Compound & Space group & System & Theory & Remark & net magnetization [μB per atom] & measured \\
\hline
Mn$_2$PtIn$_3$ & #123 & constrained to the Mn$_2$NiIn$_3$ lattice & LDA & - & 0.96 & - \\
NiCoSi & P4/nmm & - & r2SCAN & - & 0.28 & - \\
CsRbMgCrH$_6$ & #156 & moments aligned ferromagnetically & HSE06 & - & 0.20 & - \\
TaRuPd4 & F-43m & - & PBEsol & - & 0.14 & - \\
Fe$_3$Pt & #10 & - & LDA (VWN) & - & 2.08 & Fe3Pt (Cu3Au (L1_2) type, ordered, Pm-3m): saturation moment per atom 2.2 μB (extrapolated to 0 K, magnetization) \\
CuCr$_4$AlSe$_8$ & #216 & - & optB86b-vdW & - & 0.85 & - \\
Li$_{14}$Mn$_2$O$_9$ & #147 & (0001) biaxial strain, ε = +1% & PBEsol & - & 0.40 & - \\
SrCa3V2O8 & Amm2 & - & HSE06 & - & 0.14 & - \\
ordered TiW$_{0.5}$Mo$_{0.5}$Co$_4$ & #156 & at 1.5 gigapascals & PBEsol & - & 0.39 & - \\
CsRbMnCl$_4$Br$_2$ & #119 & - & PBEsol+U & - & 0.33 & - \\
V$_2$WS$_4$Te$_2$ & #156 & - & rev-vdW-DF2 & - & 0.16 & - \\
Ba$_2$FeTaO$_6$ & #225 & 100% unlike-species pairs, P4/mmm ordering & r2SCAN & not the ground state & 0.50 & - \\
Fe$_3$GeO$_4$ & #121 & - & HSEsol & not the ground state & 1.50 & - \\
GdH$_3$ & #194 & (0001) biaxial strain, ε = +1% & PBEsol & - & 1.75 & - \\
Sc$_7$Fe$_2$Te$_2$ & #44 & - & optPBE-vdW & - & 0.08 & - \\
Pr2O2S & P-3m1 & +1% biaxial strain in the (11-20) plane & PBEsol+U+SOC & - & 0.77 & - \\
Fe2CoNi & P-6m2 & - & LDA & - & 1.43 & - \\
FeB & #62 & parallel magnetic moments & r2SCAN & - & 1.04 & FeB (FeB type, Pnma): saturation moment per atom 0.56 μB (bulk magnetic measurements) \\
HfVSe$_4$ & #11 & moments aligned ferromagnetically & LDA & - & 0.17 & - \\
Nb4W2CoNi & R-3m & +1% biaxial strain in the (0001) plane & r2SCAN & - & 0.34 & - \\
CoRhCl$_6$ & #148 & - & r2SCAN+SOC & - & 0.49 & - \\
ordered Mg$_{0.5}$Cd$_{0.5}$CoNiIn & #115 & at 2 gigapascals & HSE06 & - & 0.43 & - \\
ScPtCo2 & P4/mmm & spins 90° spiral & LDA & - & 0.00 & - \\
YCrGa$_5$ & #123 & spins antiparallel between neighbouring (100) planes & PBEsol & - & 0.00 & - \\